An O atom (neighbours Zn at 1.88 Å (which has 4 O), In at 2.02 Å (5 O), In at 2.08 Å (6 O); 3.49 Å from the defect) at an O vacancy (charge +2; the missing O was bonded to 4 In; nearest metals In at 2.3 Å, In at 2.7 Å, In at 2.7 Å, In at 2.9 Å and In at 3.5 Å) in amorphous In-Zn oxide (In:Zn = 5:1) (1 eV broadening, energy scale calibrated to ZnO's measured peak) was studied in LAK with a full core hole on r2SCAN geometries (remark: not checked against measurements; a learned potential made the glass; includes a lasting rearrangement of the glass), where its O K-edge absorption cross section at the 1st of 5 peaks equals 0.88 Mb, its O K-edge XAS intensity at the top of peak 2 of 5 (as a cross section) equals 0.60 Mb, its O K-edge absorption cross section at the 3rd of 5 peaks equals 0.66 Mb, its oxygen K-edge X-ray absorption cross section at peak 4 of 5 equals 0.66 Mb and its oxygen K-edge X-ray absorption cross section at peak 5 of 5 equals 0.39 Mb. An O atom (neighbours Zn at 2.05 Å (which has 4 O), In at 2.15 Å (5 O), In at 2.16 Å (6 O), In at 2.41 Å (6 O); 2.56 Å from the defect) at an O vacancy (charge +2; the missing O was bonded to 3 In and 2 Zn; nearest metals In at 2.3 Å, Zn at 2.5 Å, In at 2.5 Å, Zn at 2.5 Å and In at 2.6 Å) in amorphous In-Ga-Zn oxide (In:Ga:Zn = 4:1:1) (1 eV broadening, energy scale calibrated to ZnO's measured peak) was studied in r2SCAN with a full core hole (remark: not checked against measurements; a learned potential made the glass; includes a lasting rearrangement of the glass), where its O K-edge absorption cross section at the 1st of 2 peaks equals 1.35 Mb and its O K-edge XAS intensity at the top of peak 2 of 2 (as a cross section) equals 0.79 Mb. An O atom (neighbours Ga at 1.87 Å (which has 4 O), Ga at 1.92 Å (5 O), Ga at 2.01 Å (5 O)) in amorphous In-Ga oxide (In:Ga = 1:1) (defect-free, quenched sample 7, 1 eV broadening, energy scale calibrated to ZnO's measured peak) was studied in r2SCAN with half a core hole (remark: not checked against measurements; a learned potential made the glass), where its O K-edge absorption cross section at the 1st of 3 peaks equals 1.22 Mb, its O K-edge XAS intensity at the top of peak 2 of 3 (as a cross section) equals 1.04 Mb and its O K-edge absorption cross section at the 3rd of 3 peaks equals 1.03 Mb. Within LAK with a full core hole on r2SCAN geometries, the mean spectrum of 8 random O atoms in InGaZnO4 (amorphous, low density, 4.75 g/cm³) (quenched structure 6, no defects, broadening of 1 eV, energy axis shifted so the ZnO peak matches experiment) (remark: not checked against measurements; a learned potential made the glass) is found to have an O K-edge absorption cross section at the 1st of 2 peaks of 0.84 Mb and an O K-edge XAS intensity at the top of peak 2 of 2 (as a cross section) of 0.67 Mb. An O atom (neighbours Zn at 1.89 Å (which has 3 O), Zn at 1.94 Å (3 O), Zn at 1.99 Å (4 O), In at 2.23 Å (6 O); 3.45 Å from the defect) at an O vacancy (charge +2; the missing O was bonded to 4 Zn; nearest metals Zn at 2.1 Å, Zn at 2.5 Å, Zn at 2.6 Å, Zn at 2.7 Å and Zn at 3.7 Å) in amorphous indium zinc oxide with an atomic In:Zn ratio of 1:5 (broadening width 1 eV, energies corrected to reproduce the experimental peak in ZnO) was studied in r2SCAN with half a core hole (remark: not checked against measurements; a learned potential made the glass; includes a lasting rearrangement of the glass), where its O K-edge absorption cross section at the 1st of 3 peaks equals 0.96 Mb, its O K-edge XAS intensity at the top of peak 2 of 3 (as a cross section) equals 1.16 Mb and its O K-edge absorption cross section at the 3rd of 3 peaks equals 0.71 Mb. An O atom (neighbours Zn at 1.92 Å (which has 3 O), Zn at 1.95 Å (4 O), Zn at 2.01 Å (4 O), Zn at 2.20 Å (4 O)) in amorphous gallium zinc oxide with an atomic Ga:Zn ratio of 1:5 (quenched structure 2, no defects, broadening of 1 eV, energy axis shifted so the ZnO peak matches experiment) was studied in r2SCAN with a full core hole (remark: not checked against measurements; a learned potential made the glass), where its O K-edge absorption cross section at the 1st of 3 peaks equals 1.16 Mb, its O K-edge XAS intensity at the top of peak 2 of 3 (as a cross section) equals 0.96 Mb and its O K-edge absorption cross section at the 3rd of 3 peaks equals 0.49 Mb. An O atom (of a hydroxyl; neighbours Zn at 2.01 Å (which has 4 O), In at 2.21 Å (6 O), In at 2.22 Å (6 O); H at 0.984 Å; 0.98 Å from the defect) at interstitial H (charge +1; as a hydroxyl; nearest metals Zn at 2.4 Å, Ga at 2.5 Å, In at 2.7 Å, In at 2.7 Å and In at 3.0 Å) in amorphous In-Ga-Zn-O (In:Ga:Zn = 5:1:6) (broadening width 1 eV, energies corrected to reproduce the experimental peak in ZnO) was studied in LAK with a full core hole on r2SCAN geometries (remark: not checked against measurements; a learned potential made the glass; includes a lasting rearrangement of the glass), where its oxygen K-shell absorption cross-section σ at the spectrum's only peak equals 1.36 Mb. An O atom (neighbours Ga at 1.89 Å (which has 4 O), Zn at 2.11 Å (5 O), In at 2.19 Å (6 O), In at 2.43 Å (5 O)) in amorphous In-Ga-Zn oxide (In:Ga:Zn = 2:3:1) (defect-free, quenched sample 5, 1 eV broadening, energy scale calibrated to ZnO's measured peak) was studied in r2SCAN with a full core hole (remark: not checked against measurements; a learned potential made the glass), where its O K-edge absorption cross section at the 1st of 3 peaks equals 0.90 Mb, its O K-edge XAS intensity at the top of peak 2 of 3 (as a cross section) equals 0.77 Mb and its O K-edge absorption cross section at the 3rd of 3 peaks equals 0.65 Mb.